DFT results

compound & case & theory & remark & increase in Gibbs energy at 25 °C across the pair of points setting the barrier in ωB97M-V [kJ/mol] \\
\hline
aqueous cleavage of the Si-Si bond of SiH(OH)-SiH2 in the ring SiH(OH)(SiH2)5 (a cluster model of amorphous silicon) by HF & 1 M etchant, 3 more waters treated explicitly, associative channel & B3LYP-D4/C-PCM & this method missed its lab check & 97.4 \\